Q: What does one-shot HSE06 on r²SCAN+rVV10 orbitals and geometries give for a freestanding HfO<sub>2</sub> membrane with (010) faces and 8 cation layers, derived from the centrosymmetric Pbcn polymorph (indexed on a 4.9 × 5.7 × 5.2 Å cell, bare) (remark: this method missed its lab check; the k-mesh can miss a band edge)?
A: The ionisation energy I from bulk E<sub>v</sub> (mean of top and bottom faces) is 8.56 eV.

Q: What does optB88-vdW//rev-vdW-DF2 give for the surface reaction NHCH<sub>2</sub>CH<sub>2</sub>N_ads → NCH<sub>2</sub>CH<sub>2</sub>N_ads + H_ads on NiAl(110), Al/Ni termination (remark: the same calculation in rev-vdW-DF2 missed its lab check)?
A: The energy barrier for the surface reaction from the adsorbed initial state is 1.06 eV.

Task: estimate the rev-vdW-DF2 result for the reaction Ir(EtCp)(cod)* → Ir(cyclo[CCH2CH2CHCHCH2CH2CH])(EtCp)* + H* on Ir(111) precovered with 5.6 NH per nm² (1.61 nm² cell, cod: 1,5-cyclooctadiene) (remark: this method missed its lab check on clean surfaces' barriers; the layer has a lower arrangement that the search missed; the layer rearranges into a higher form than its reference, and a lower one may exist; the search may have missed a lower arrangement of the layer).
Answer: energy barrier for the surface reaction from the adsorbed initial state 1.34 eV

Task: estimate the CCSD(T)//ωB97X-D3(BJ) result for the gas-phase reaction e + SbCl<sub>2</sub>Br → SbClBr + Cl⁺ + 2e (remark: not checked against measurements).
Answer: thermochemical reaction threshold ΔE(0 K) 16.21 eV

Q: What does dielectric-dependent range-separated hybrid r²SCAN give for isolated germanium adatom on an unsupported 2H-WSe<sub>2</sub> monolayer (remark: such values missed their lab check)?
A: The ε(-/0) − E<sub>v</sub> is 2.59 eV, the E<sub>c</sub> − ε(-/0) is -0.01 eV and the vacuum-aligned ε(0/-1) is -3.18 eV.

Q: What does B2GP-PLYP-D3(BJ)//ωB97X-D3(BJ) give for the gas-phase EI fragmentation AsOI<sub>2</sub> + e⁻ → [AsOI]⁺ + I + 2e⁻ (remark: not checked against measurements)?
A: The thermochemical reaction threshold ΔE(0 K) is 9.77 eV.

Q: What does PBEsol + transition-state theory with r²SCAN vibrations give for the Pt adatom on the Pt termination of I4/mmm-Pt<sub>2</sub>Si(101) (ideal cut, lowest-energy termination) (remark: the same calculation in r2SCAN missed its lab check on pure metals' adatoms; this ideal face wouldn't be stable in equilibrium)?
A: The log10 of the defect diffusivity along [010] in cm²/s at 300 °C is -6.5, the log10 [δ_sD_s (cm³/s)] along [010], 100 °C, stoichiometric compound is -35.5, the log10 [δ_sD_s (cm³/s)] along [010], 300 °C, stoichiometric compound is -26.4 and the log10 [δ_sD_s (cm³/s)] along [010], 400 °C, stoichiometric compound is -24.0.

Q: What does DD-PBE0 on HSE06 geometries give for the (V<sub>O</sub> + V<sub>O</sub>) complex in alpha-Al<sub>2</sub>O<sub>3</sub> (charge +1, spin 1/2, about Ci symmetry, nucleus: Al with 4 O at 1.85 to 1.97 Å, 3.27 Å from the atom with the most spin, mean of 2 alike)?
A: The quadrupole coupling constant C<sub>Q</sub>(²⁷Al) is 8.59 MHz and the N↑ − N↓ in the atom's Voronoi cell is 0.095 electrons.

Task: estimate the scalar-relativistic Hartree-Fock result for an isolated pair of neutral O and Mo atoms (lowest electronic state found, relative to the separate atoms) (remark: not checked against measurements).
Answer: interaction energy ΔE<sub>int</sub> at 1 Å 38.03 eV, interaction energy ΔE<sub>int</sub> at 1.1 Å 21.18 eV, interaction energy ΔE<sub>int</sub> at 1.2 Å 11.32 eV, interaction energy ΔE<sub>int</sub> at 1.3 Å 5.542 eV, interaction energy ΔE<sub>int</sub> at 1.4 Å 2.034 eV and interaction energy ΔE<sub>int</sub> at 1.5 Å 0.092 eV

Q: What does HSE06//r²SCAN+rVV10 give for the removal of one surface atom as LaF3(g) on hydroxylated (0001) face of hexagonal-phase La<sub>2</sub>O<sub>3</sub> in a rearranged configuration with OH, after exchanging 7.5 OH per square nanometer for fluorine (1.20 nm² cell) (remark: not checked against measurements; an upper bound)?
A: The E<sub>removal</sub> (easiest site found, any ligands from the surface) is 5.74 eV.

Task: estimate the r²SCAN + T-matrix and Boltzmann transport result for Fe on C's site in 4H-SiC in P63mc (4H polytype, quasi-cubic (k) C site, neutral, Fe relaxed off the site, like an interstitial beside a vacancy, 1e20 defects/cm³) (remark: this method missed its lab check).
Answer: lattice thermal conductivity perpendicular to the c axis at 300 K 156 W m⁻¹ K⁻¹ and lattice contribution to the thermal conductivity in the c direction at 300 K 143 W m⁻¹ K⁻¹

Q: What does GGA-PBEsol give for monoclinic (P21/c) Hf0.5Zr0.5O2 with Sc on 6.25% of the cation sites and compensating vacancies on 1.56% of the O sites (stress-free, one quasi-random Hf15Zr15Sc2O63 cell) (remark: not checked against measurements)?
A: The shortest lattice parameter of the pseudocubic cell is 5.120 Å, the b<sub>pc</sub> (a<sub>pc</sub> ≤ b<sub>pc</sub> ≤ c<sub>pc</sub>) is 5.181 Å and the max(a<sub>pc</sub>, b<sub>pc</sub>, c<sub>pc</sub>) is 5.286 Å.

Task: estimate the ωB97M-V//r²SCAN+rVV10 result for the reaction [C2F3O2]* + MoO2Cl2 → Cl* + [C2F3O2]MoO2Cl at a full inhibitor layer of CF3COOH (bound by CF3COOH + OH* → C2O2F3* + H2O; 3.4 per nm²), less one molecule per cell, on amorphous SiO2 with 4.1 OH per nm² (1.45 nm² cell) (remark: not checked against measurements; an unconfirmed saddle; one patch of a glass that a learned potential made; the slab has a lower form).
Answer: apparent activation energy relative to the separated reactants 0.78 eV and E<sub>TS</sub> − E<sub>IS</sub>, with the adsorbed state as initial state (IS) 1.54 eV

Task: estimate the optB88-vdW//rev-vdW-DF2 result for the reaction RuCp2* → Ru(Cp)* + (Cp)* on Ru(10-15) (remark: this method puts whole depositions too far uphill).
Answer: ΔE<sub>rxn</sub> (species adsorbed separately) -1.76 eV

Q: What does r²SCAN ΔSCF on r²SCAN+rVV10 geometries give for a surface Si atom (bonded to 3 Co and 2 Si, and to In of the adsorbate; level with the adsorbate-free surface's top heavy atom; one of 2 alike) beside reacted InCl3 (split into Cl2In (on Co and Si) and Cl (on Co and Si)) on bare CoSi2(111), ending in a Si-Co-Si trilayer (coverage 0.91 per nm²) (remark: its lab check passed, but had no case like this; other products may be lower)?
A: The silicon 2p3/2 electron binding energy below the Fermi level after calibration against a single experimental peak is 98.78 eV, the Si 2p3/2 core-level shift with respect to the substrate line is -0.61 eV, the initial-state component of the Si 2p3/2 binding energy shift with respect to the substrate line is -0.39 eV and the Si 2p3/2 final-state shift vs. the substrate line is -0.22 eV.

Q: What does HSE give for the point defect Cu<sub>In</sub> in cubic In<sub>2</sub>O<sub>3</sub> (on the In site with 6 O neighbours at a mean 2.18 Å, net spin 3 μB at charge +1 and 2 μB at charge 0) (remark: the spin is unsure)?
A: The total mass-weighted distortion ΔQ (+1/0) is 2.85 amu^½ Å and the largest atom displacement on changing charge state, +1/0 is 0.22 Å.

Task: estimate the r²SCAN+rVV10 result for one CO molecule on suspended single-layer h-BN with a tetravacancy (one N plus its three neighbors) whose 6 edge atoms are substituted with O (in its physisorption well).
Answer: COM distance from the sheet midplane 2.38 Å, lateral center-of-mass offset from the defect center 0.18 Å, angle between the line from the molecule's O to its C and the normal that points away from the sheet 87 degrees, Bader net charge Q<sub>mol</sub> on the molecule 0.00 e, nearest C–B distance (C in the molecule, B in the sheet) 3.30 Å and nearest C–O distance (C in the molecule, O in the sheet) 3.15 Å

Q: What does rev-vdW-DF2 on r²SCAN+rVV10 geometries give for one Rh atom on free-standing monolayer GaS with one S vacancy in the upper face (remark: the same calculation in r2SCAN+rVV10 missed its lab check)?
A: The E<sub>ads</sub> at the most favorable site, referenced to the isolated atom, positive for binding is 6.49 eV, the saddle-point energy for permeation relative to the free atom is -2.80 eV, the energy of the lowest-energy site referenced to the adatom on the pristine sheet is -3.76 eV and the transition-state energy for passing through the sheet, relative to an adatom on the pristine sheet is -0.08 eV.

Task: estimate the r²SCAN+rVV10 result for polar orthorhombic Hf<sub>0.5</sub>Zr<sub>0.5</sub>O<sub>2</sub> (space group 29) with cation-site Ba at 3.12% and compensating O vacancies on 1.56% of the O sublattice ((001) film at +3% biaxial strain, one quasi-random Zr16Hf15BaO63 cell).
Answer: volume per cation site 35.35 Å^3, ⟨δ<sub>polar</sub>⟩ of the anions from fluorite sites 0.237 Å and half the trace of the in-plane stress tensor (tensile positive) 10.2 GPa

Task: estimate the GGA-PBEsol result for H migration by the interstitial mechanism in β-Si3N4 in P63/m (path: the lowest for long-range travel along one line, charge +1) (remark: not checked against measurements).
Answer: diffusion barrier 1.05 eV, pressure derivative of the migration barrier, dE_m/dP -0.8 Å^3, ∂E<sub>m</sub>/∂ε<sub>biax</sub> in the (001) plane, tensile strain positive 2 meV/%, lowest (signed) strain coefficient of the migration energy among orientations, under uniaxial tension along [100] -34 meV/% and max. dE_m/dε over orientations (uniaxial stress ∥ [100], tensile ε > 0) 29 meV/%

Q: What does r²SCAN give for an O atom (bonded to 1 In, 1 Ga and 1 Zn; 3.51 Å from the defect) at an O vacancy (charge +2; the missing O was bonded to 2 In, 1 Ga and 1 Zn; nearest metals Ga at 1.7 Å, Zn at 2.1 Å, In at 2.4 Å, In at 2.5 Å and In at 3.5 Å) in amorphous indium gallium zinc oxide with an atomic ratio of In:Ga:Zn = 2:3:1 (remark: not checked against measurements; a learned potential made the glass; includes a lasting rearrangement of the glass; without the cell's charged background, about 0.2 eV higher per unit of positive charge; with the core hole its sign may differ)?
A: The initial-state O 1s core-level binding energy shift relative to the O average in the defect-free film is -0.03 eV and the ΔE<sub>B</sub>(O 1s, initial state) with respect to the same site in the defect-free cell is -0.20 eV.

Q: What does optB88-vdW//rev-vdW-DF2 give for the reaction Al(CH2CHCH2)(N(CH3)2)2* → Al(N(CH3)2)2* + CH2CHCH2* on Al/Co-terminated CoAl(110) (remark: the same calculation in rev-vdW-DF2 missed its lab check)?
A: The E<sub>a</sub>,app (from the gas-phase reactant) is -2.74 eV.

Task: estimate the RPBE//rev-vdW-DF2 result for adsorbed SiH<sub>3</sub>Cl on the silicon-terminated (210) surface of HfSi (indexed with b < c < a) (remark: the same calculation in rev-vdW-DF2 missed its lab check).
Answer: adsorption energy ΔE<sub>ads</sub> (exothermic negative) -0.69 eV and formation energy referenced to gas-phase SiH<sub>4</sub>, HCl and H<sub>2</sub> -1.37 eV

Q: What does transition-state theory on rev-vdW-DF2//r²SCAN+rVV10 give for the reaction HfCp(NMe2)3 → C11H22HfN3* + H* (by C-H scission; HfCp(NMe2)3 = (cyclopentadienyl)tris(dimethylamido)hafnium) at a full inhibitor layer of 2,2,6,6-tetramethyl-3,5-heptanedione (enol) (bound by Hthd → C11H19O2* + ½ H2; 1.3 per nm²) on clean W(110) (1.48 nm² cell, gas at 10 Pa) (remark: not checked against measurements; a product has no bond to the surface, and might desorb; with estimated vibrations)?
A: The log10(k<sub>rev</sub>/s⁻¹) at 250 °C is 9.4.

Q: What does ωB97X-D3(BJ) give for gaseous WSCl3⁻ (triplet, anion of: trichlorosulfidotungsten)?
A: The W–S separation is 2.143 Å, the center-to-ligand d<sub>min</sub>(W–Cl) is 2.324 Å, the longest center-to-ligand W–Cl distance is 2.334 Å, the θ<sub>min</sub>(Cl–W–Cl) is 101 degrees, the maximum Cl-W-Cl angle is 111 degrees and the θ<sub>min</sub>(Cl–W–S) is 113 degrees.

Task: estimate the PBE0-D3(BJ) result for the gas-phase reaction Zn(tfac)2 → Zn(tfac) + tfac (tfac: trifluoroacetylacetonato).
Answer: d<sub>reactant</sub>(Zn-O), leaving ligand 1.939 Å, total WMBO to the leaving ligand 0.42, Bader fragment charge of the leaving ligand before dissociation -0.70 e and electronic bond dissociation energy without fragment relaxation 477 kJ/mol

Q: What does HSE give for oxygen vacancy in amorphous In–Ga–Zn–O (In:Ga:Zn = 3:2:1) (174-atom sample no. 8, Fermi level at the conduction band minimum, against ½O2) (remark: a learned potential made the glass; not checked against measurements)?
A: The formation plus migration energy for long-range diffusion, from the lowest-energy site, charge state +2 is 3.46 eV.

Task: estimate the HSE06+D3(BJ)//r²SCAN+rVV10 result for Au_6 on Si(111) terminated with 1 ML CH<sub>3</sub>, counted as one CH<sub>3</sub> per top Si atom (lowest form found, unreacted with the surface) (remark: the same calculation in r2SCAN+rVV10 missed its lab check; may include a change of the surface itself).
Answer: E<sub>b</sub> = [n E<sub>adatom</sub>/slab − E<sub>cluster</sub>/slab − (n − 1) E<sub>slab</sub>]/n 1.74 eV

Q: What does TASK on r²SCAN+rVV10 geometries give for an MFM capacitor at V = 0 (film: Pca21 Hf<sub>0.5</sub>Zr<sub>0.5</sub>O<sub>2</sub> (001), both electrodes: Mo (110)) (8 cation planes thick, ordered alloy, bcc Mo strained to fit the film, abrupt single-domain model, polarization counted from cubic fluorite, with 1/2 O removed and 1/2 N added for each outermost cation at its top interface, polarized toward the top interface) (remark: not checked against measurements)?
A: The normal component of the electric field within the film (negative if directed against the polarisation) is -1.6 MV/cm.

Task: estimate the r²SCAN-D4/SMD//B3LYP-D4 result for the aqueous cleavage of the Ge-N bond of Ge(OH)3-NH2 (a cluster model of the oxidised surface of a nitride of Ge) by HF2⁻ (3 further explicit waters, etchant at 1 mol/L, associative path) (remark: this method missed its lab check).
Answer: Gibbs energy of activation at 25 °C taken as the largest increase from the reactants or any preceding minimum 30.5 kJ/mol and log10 of the Eyring rate constant per bond (s⁻¹) at 25 °C and 1 M etchant 7.5

Task: estimate the GGA-PBEsol result for Al-site Ru at the [1-10] symmetric tilt Σ3 (111) grain boundary in CsCl-type RuAl (one antisite atom per 0.62 nm²) (remark: not checked against measurements).
Answer: energy change on moving the solute from a substitutional site in bulk RuAl to the most stable segregation site -0.65 eV

Task: estimate the HSE06 (relaxed in HSE06) result for a hole-induced peroxide defect (self-trapped holes, net charge +2) in amorphous In-Ga-Zn oxide of atomic ratio In:Ga:Zn = 1:3:6 (on atoms within a few Å of an O site at the top of the valence band, originally bonded to Zn at 1.96 Å, Zn at 1.96 Å, Zn at 2.02 Å, Zn at 2.04 Å) (remark: a learned potential made the glass; not checked against measurements, and a related check on crystals missed; one site in one model; a lower form of another sort isn't counted).
Answer: effective correlation energy U -0.84 eV